DFT results

Crystal	Symmetry	System	Functional	Remark	Substitutional energy [eV]
SrSi2-type barium silicide	-	manganese substitutional on silicon, 1 of 16 replaced	DFT-PBEsol	doubtful: it includes the strain energy of another functional's geometry	1.0
Sr3MgN	R-3m	phosphorus substitutional on nitrogen, 1 of 7 replaced	DFT-HSE06	doubtful: it includes the strain energy of another functional's geometry	-1.4
chalcopyrite AIS	I-42d	vanadium substitutional on indium, 1 of 10 replaced	DFT-PBEsol	-	0.1
BaZnPb	P63/mmc	cadmium substitutional on zinc, 1 of 8 replaced	DFT-PBEsol	-	-0.1
Rb2LiInF6	Fm-3m	thallium substitutional on rubidium, 1 of 8 replaced	MS-PBEl	doubtful: it includes the strain energy of another functional's geometry	2.3
Ti6C5F	C2/m	oxygen substitutional on carbon (site 2 of 3), 1 of 20 replaced	SevenNet-l3i5 (machine-learned potential)	-	-3.4
monoclinic indium digermanate	-	manganese substitutional on germanium, 1 of 6 replaced	DFT-HSE06	-	1.5
1T-tin(IV) selenide	-	zinc substitutional on tin, 1 of 9 replaced	OFR2	doubtful: it includes the strain energy of another functional's geometry	1.5